Simulation summary

r2SCAN+U, Reuss's bound at 300 K run on monoclinic NiMn(HF2)2F2 [No. 14] finished: Reuss-averaged bulk modulus at 300 K from r2SCAN with a Hubbard U correction = 24 GPa